Computed values

According to DD-PBE0 on HSE06 geometries, an oxygen divacancy in monoclinic HfO2 [P2_1/c] (charge -1, spin 1/2, on the O site with 4 Hf at a mean 2.20 Å and the O site with 4 Hf at a mean 2.20 Å, about Ci symmetry, nucleus: Hf with 6 O at 2.05 to 2.26 Å, 3.42 Å from the atom with the most spin, mean of 2 alike) has an integrated spin magnetization in the atom's Voronoi volume of 0.019 electrons.

According to r2SCAN on HSE06 geometries, magnesium at a substitutional site in cubic diamond (C) (charge -1, spin 1/2, about C3v symmetry, nucleus: C with 3 C at 1.48 to 1.49 Å and 1 Mg at 1.88 Å, with the most spin) has an integrated spin magnetization in the atom's Voronoi volume of 0.488 electrons.

At the r2SCAN on HSE06 geometries level, cobalt in an interstitial position in diamond cubic Si (charge +1, spin 1, about Td symmetry, nucleus: Si with 4 Si at 2.35 to 2.36 Å, 4.78 Å from the atom with the most spin, mean of 4 alike) shows an integrated spin magnetization in the atom's Voronoi volume of -0.002 electrons.

At the DD-PBE0 on HSE06 geometries level, iron in an interstitial position in alpha-GaN (charge +3, spin 5/2, about C3v symmetry, nucleus: Fe with 3 N at 1.94 Å and 6 Ga at 2.43 to 2.54 Å, part of the defect and with the most spin) shows an integrated spin magnetization in the atom's Voronoi volume of 3.750 electrons.

At the r2SCAN on HSE06 geometries level, interstitial zirconium in monoclinic ZrO2 (charge +1, spin 1/2, about C1 symmetry, nucleus: Zr with 7 O at 2.13 to 2.29 Å and 1 Zr at 2.76 Å, 2.76 Å from the atom with the most spin) shows an integrated spin magnetization in the atom's Voronoi volume of 0.269 electrons.

According to r2SCAN on HSE06 geometries, a defect pair of a substitutional nitrogen impurity at the carbon site and nitrogen in an interstitial position in 4H-SiC [P6_3mc] (4H polytype, charge +1, spin 1/2, on the quasi-cubic site of C, about Cs symmetry, nucleus: C with 4 Si at 1.86 to 1.89 Å, 2.83 Å from the atom with the most spin, mean of 2 alike) has an integrated spin magnetization in the atom's Voronoi volume of 0.025 electrons.

According to PBEsol on HSE06 geometries, interstitial phosphorus in zinc-blende GaP (charge 0, spin 1/2, about Cs symmetry, nucleus: P with 4 Ga at 2.36 to 2.39 Å, 3.12 Å from the atom with the most spin, mean of 2 alike) has an integrated spin magnetization in the atom's Voronoi volume of 0.025 electrons.

At the PBEsol on HSE06 geometries level, As on Si's site next to N on O's site in α-quartz SiO2 [P3221] (charge -1, spin 1/2, about C1 symmetry, nucleus: Si with 4 O at 1.61 to 1.62 Å, 3.14 Å from the atom with the most spin) (remark: this charge is never the stable one) shows an integrated spin magnetization in the atom's Voronoi volume of 0.007 electrons.

According to DD-PBE0 on HSE06 geometries, a substitutional phosphorus impurity at the aluminum site in sapphire (Al2O3) (charge -1, spin 1/2, about C3 symmetry, nucleus: P with 3 O at 1.88 to 1.90 Å, part of the defect and with the most spin) has an integrated spin magnetization in the atom's Voronoi volume of 0.686 electrons.

At the r2SCAN on HSE06 geometries level, N on O's site next to a vacancy of O in HfSiO4 [I41/amd] (charge +2, spin 1/2, about Cs symmetry, nucleus: O with 1 Si at 1.63 Å and 2 Hf at 2.12 to 2.30 Å, 2.71 Å from the atom with the most spin, mean of 2 alike) shows an integrated spin magnetization in the atom's Voronoi volume of 0.034 electrons.

At the DD-PBE0 on HSE06 geometries level, a defect pair of a substitutional oxygen impurity at the nitrogen site and a substitutional phosphorus impurity at the silicon site in β-Si3N4 (charge -1, spin 1/2, on the N site with 3 Si at a mean 1.73 Å, about C1 symmetry, nucleus: Si with 4 N at 1.73 to 1.76 Å, 2.99 Å from the atom with the most spin) (remark: this charge is never the stable one) shows an integrated spin magnetization in the atom's Voronoi volume of 0.008 electrons.

According to r2SCAN on HSE06 geometries, a defect pair of a substitutional fluorine impurity at the oxygen site and a substitutional lithium impurity at the zinc site in ZnGaInO4 [P2/m] (Ga and Zn ordered in rows, charge +1, spin 1/2, on the O site with 3 In and 1 Zn at a mean 2.12 Å, about Cs symmetry, nucleus: In with 6 O at 2.14 to 2.24 Å, 4.58 Å from the atom with the most spin, mean of 2 alike) has an integrated spin magnetization in the atom's Voronoi volume of 0.000 electrons.

At the PBEsol on HSE06 geometries level, an oxygen–silicon divacancy in Si2N2O [Cmc2_1] (charge 0, spin 1, about C1 symmetry, nucleus: Si with 1 O at 1.63 Å and 3 N at 1.69 to 1.74 Å, 1.69 Å from the atom with the most spin, the lower in isotropic coupling's size of 2 such) (remark: the ground state is unsure) shows an integrated spin magnetization in the atom's Voronoi volume of 0.009 electrons.

At the PBEsol on HSE06 geometries level, a germanium–silicon divacancy in zinc-blende Si0.5Ge0.5 [F-43m] (an ordered alloy, charge -1, spin 1/2, about C1 symmetry, nucleus: Si with 4 Ge at 2.39 to 2.43 Å, 5.88 Å from the atom with the most spin) (remark: the ground state is unsure; sensitive to the k-mesh) shows an integrated spin magnetization in the atom's Voronoi volume of 0.045 electrons.

According to PBEsol on HSE06 geometries, a tin vacancy in tetragonal rutile SnO2 (charge -1, spin 1/2, about C1 symmetry, nucleus: Sn with 6 O at 1.92 to 2.25 Å, 3.0 Å from the atom with the most spin) (remark: the state is in doubt) has an integrated spin magnetization in the atom's Voronoi volume of -0.002 electrons.

According to PBEsol on HSE06 geometries, a substitutional germanium impurity at the hafnium site in ordered Hf0.5Zr0.5O2 [Pc] (polar orthorhombic phase, Hf and Zr in alternate (001) planes, charge -1, spin 1/2, about C1 symmetry, nucleus: Hf with 7 O at 2.07 to 2.26 Å, 3.49 Å from the atom with the most spin) (remark: this charge is never the stable one) has an integrated spin magnetization in the atom's Voronoi volume of 0.009 electrons.